VGaO$_{2}$ (vanadium gallium oxide), (11-20) film, about 8 Å thick (on the ordered crystal's own axes)
functional: GGA-PBEsol
WF: 3.9 eV

Pd$_{2}$Ni$_{2}$Zn$_{3}$ intermetallic (space group R-3m, no. 166), (10-11) surface plane, 3.5 Å film
functional: r²SCAN
WF: 4.3 eV

PtSbSe(010) surface (space group Pmn2$_{1}$, no. 31), 10.3 Å film
functional: r²SCAN+D3(BJ)
WF: 4.5 eV

CmAs(001) surface (space group Fm-3m, no. 225), 11.6 Å film
functional: LDA
remark: doubtful
WF: 4.1 eV